Crystal & Symmetry & System & Method & Remark & Result \\
\hline
bare CoSi2(111), ending in a Si-Co-Si trilayer & - & surface Co atom (bonded to 4 Si, and to N of the adsorbate; 0.7 Å above the adsorbate-free surface's top heavy atom) beside reacted N2O (split into N2 (on Co) and O (on Si)), coverage 0.91 per nm² & r²SCAN on r²SCAN+rVV10 geometries & other products may be lower & Bader atomic charge q(Co) in the electronic ground state -0.10 e; Q_Bader of Co (final state, incl. core-hole charge) -0.08 e \\
CF3 adsorbed on Ir(111), with a quarter layer of O in fcc hollows (2×2) & - & coverage 0.98 per nm², intact & rev-vdW-DF2 & not checked against measurements; a bond of the surface opens & adsorption energy (negative if bound) -2.39 eV \\
orthorhombic Pd2Tl & Pnma, #62 & structure optimized with r2SCAN, axes chosen so that c > a > b & PBEsol + Boltzmann transport with a constant mean free path & the same calculation in r2SCAN missed its lab check; so anisotropic that a polycrystal's value can lie far from the mean & apparent carrier density 1/(e·abs(⟨R_H⟩)) at 295 K 9.95 ×10²² cm⁻³; Hall-effect mobility at 295 K per nm of carrier mean free path 0.434 cm2/V·s \\
SOCl2 on a Si(100)-(2×1) slab whose dimers each hold one OH and one H, with all OH on the same side of the row & - & undissociated, 0.85 molecules/nm² & r²SCAN+rVV10 & not checked against measurements; at best metastable, as a reacted form is lower in r2SCAN+rVV10 & adsorption energy (negative if bound) -0.53 eV \\
quartz (SiO2) & P3221, #154 & Ir incorporated on the Si sublattice, total magnetic moment 2 μB for q = +1 and 3 μB for q = 0, metastable configuration at q = +1 & DD-r²SCAN + one-dimensional multiphonon theory with HSE06 coupling & from an extrapolated curve; such values missed their lab check badly, and real capture can be far faster & hole-capture cross section of the 0 charge state at room temperature, direct multiphonon process 2.3e-20 cm² \\
the C40 TaSi2(0001) / 7 atomic planes of Ta-terminated rock-salt TaN(111) / C40 TaSi2(0001) junction & - & listed from the bottom up, matched at 3:7:3 surface cells, strained by up to 0.4%, each crystal's close-packed rows turned from the last one's by 17° then 17° & r²SCAN & an idealized interface & TaN/TaSi2 interfacial spacing (TaSi2 on top) 2.28 angstrom; nearest-neighbour N–Si spacing (minimum) between the TaN and the overlying TaSi2 3.47 angstrom; nearest-neighbour N–Ta spacing (minimum) between the TaN and the overlying TaSi2 3.75 angstrom; nearest-neighbour Ta–Si spacing (minimum) between the TaN and the overlying TaSi2 2.48 angstrom; shortest Ta-Ta distance (between the TaN and the upper TaSi2) 2.71 Å \\
the gas-phase dissociation InHFCl⁺ → InFCl⁺ + H & - & - & ωB97M-V//ωB97X-D3(BJ) & not checked against measurements & energy of dissociation at 0 K 0.44 eV \\
regular In-O bonding site near the all-amorphous interface of Al2O3 on InGaZn4O7 & - & 2.0 Å into the amorphous InGaZn4O7 from interface 2, total charge 0, reaction: In-O + H2 → In-H + H-O & r²SCAN+rVV10 & one path at one site in one model; not checked against measurements & energy change from the isolated neutral site and gaseous H2 to the initial state 0.39 eV; E_TS relative to neutral site + H2(g) 1.20 eV; relative energy of the final state (zero: separated neutral site and H2 gas molecule) 0.72 eV \\